Calculated properties

Crystal & Space group & System & Method & Remark & Result \\
\hline
wurtzite gallium(III) nitride & P6₃mc & Pd_Ga defect, charge 0, spin 3/2, about C3v symmetry, nucleus: N with 4 Ga at 1.94 to 1.95 Å, 4.92 Å from the atom with the most spin, mean of 3 alike & r2SCAN on HSE06 geometries & - & ¹⁴N nuclear quadrupole coupling constant 0.07 MHz; atomic spin population (Voronoi partitioning) 0.016 electrons \\
wurtzite aluminum nitride & P6₃mc & nearest-neighbor Hf_Al–Mg_Al pair, charge +1, spin 1/2, about Cs symmetry, nucleus: N with 4 Al at 1.89 to 1.90 Å, 2.89 Å from the atom with the most spin, mean of 2 alike & r2SCAN on HSE06 geometries & - & ¹⁴N nuclear quadrupole coupling constant 0.40 MHz; atomic spin population (Voronoi partitioning) 0.063 electrons \\
cubic boron nitride & - & nearest-neighbor C_N–Mg_B pair, charge -1, spin 1/2, about C3v symmetry, nucleus: N with 4 B at 1.55 to 1.58 Å, 2.6 Å from the atom with the most spin, mean of 6 alike & PBEsol on HSE06 geometries & the sign means little, as η is near 1 & ¹⁴N nuclear quadrupole coupling constant 0.19 MHz \\